Calculated properties

LDA predicts that Mo2RhPtAl4 (R-3m) (at 12 GPa) (remark: doubtful) has a total magnetic moment per atom of 0.00 μ_B/atom.
r²SCAN predicts that YFe4Al8 (I4/mmm) has a total magnetic moment per atom of 0.51 μ_B/atom.
LDA gives Co5Ag2Cu (P3m1) a total magnetic moment per atom of 0.96 μ_B/atom.
GGA-PBE gives Co3NiPt4 (Im-3m) (on the lattice of Co3NiFe4) a total magnetic moment per atom of 0.68 μ_B/atom.
GGA-PBE predicts that CoAg (P-3m1) (on the lattice of CoCu) has a total magnetic moment per atom of 0.78 μ_B/atom.
r²SCAN gives tetragonal rutile vanadium dioxide a total magnetic moment per atom of 0.33 μ_B/atom.
GGA-PBE predicts that Mn4Pt2C (Fd-3m) has a total magnetic moment per atom of 1.86 μ_B/atom.
rev-vdW-DF2 gives Mn2PBr (P3m1) (on the lattice of Mn2PI) a total magnetic moment per atom of 0.04 μ_B/atom.
PW91 predicts that CrTiCN (P4/mmm) (-3% uniaxial strain along [100], other dimensions held) (remark: not the ground state) has a total magnetic moment per atom of 0.48 μ_B/atom.
GGA-PBEsol gives nickel(II) oxide (R-3m) (-2% uniaxial strain along [11-20]) a total magnetic moment per atom of 0.00 μ_B/atom.
r²SCAN predicts that K3FeNi2F9 (P63/mmc) has a total magnetic moment per atom of 0.00 μ_B/atom.
Measurements on unstrained HgCr2S4 (spinel, Fd-3m) find a saturation moment per atom of 0.764 μB. GGA-PBEsol gives HgCr2S4 (Fd-3m) (-1% uniaxial strain along [110]) (remark: doubtful: the k-mesh, or the interpolation on it, may be too coarse) a total magnetic moment per atom of 0.85 μ_B/atom.
GGA-PBEsol predicts that KLaHfFeO6 (F-43m) has a total magnetic moment per atom of 0.20 μ_B/atom.
GGA-PBEsol gives La3FeAl2O9 (P4/mmm) (-2.4% biaxial strain in the (001) plane) a total magnetic moment per atom of 0.16 μ_B/atom.
GGA-PBEsol predicts that MgCo6P4 (P-6m2) (on the lattice of MgRh6P4) has a total magnetic moment per atom of 0.09 μ_B/atom.
WC predicts that RuFe (Pm-3m) has a total magnetic moment per atom of 1.49 μ_B/atom.
GGA-PBE gives YMn3CoB (P6/mmm) a total magnetic moment per atom of 1.13 μ_B/atom.
When Y3Ni13B2 (phase not stated) at ambient pressure is measured, the saturation moment per atom is 0.0139 μB (5 K, in 5 T, weak ferromagnetism). GGA-PBEsol predicts that Y3Ni13B2 (P6/mmm) (at 1.5 GPa) has a total magnetic moment per atom of 0.05 μ_B/atom.
GGA-PBEsol gives rock-salt vanadium monoxide (+3% biaxial strain in the (110) plane) a total magnetic moment per atom of 0.00 μ_B/atom.
GGA-PBE gives Nb4W2Co7 (R-3m) a total magnetic moment per atom of 0.04 μ_B/atom.
WC predicts that CuCo2 (P-6m2) has a total magnetic moment per atom of 1.09 μ_B/atom.
r²SCAN predicts that CoNi3B2 (Fmm2) (+2% uniaxial strain along [001]) has a total magnetic moment per atom of 0.26 μ_B/atom.
LAK gives RuIr2TaO8 (Cmm2) a total magnetic moment per atom of 0.08 μ_B/atom.
PBE+D3(BJ) predicts that HfMo2ReS8 (P3m1) has a total magnetic moment per atom of 0.04 μ_B/atom.
GGA-PBE gives MnPtNi2 (Pmm2) a total magnetic moment per atom of 1.34 μ_B/atom.
r²SCAN gives Ta4Co7Ge6 (Im-3m) a total magnetic moment per atom of 0.53 μ_B/atom.
HSE06 gives Cs2VPbCl6 (Fm-3m) a total magnetic moment per atom of 0.30 μ_B/atom.
r²SCAN gives MnRhGe (P-62m) a total magnetic moment per atom of 1.34 μ_B/atom.
GGA-PBE predicts that NiBrI (R3m) (+1.5% biaxial strain in the (0001) plane) has a total magnetic moment per atom of 0.00 μ_B/atom.
GGA-PBEsol gives Fe2Pt3Ni3 (P4mm) (+2% biaxial strain in the (001) plane) a total magnetic moment per atom of 1.15 μ_B/atom.
revPBE gives Fe3Co2Ni7 (P-4m2) (+2.4% biaxial strain in the (001) plane) a total magnetic moment per atom of 1.34 μ_B/atom.
GGA-PBE gives layered perovskite distrontium ruthenate (I4/mmm) (+1% uniaxial strain along [100]) a total magnetic moment per atom of 0.06 μ_B/atom.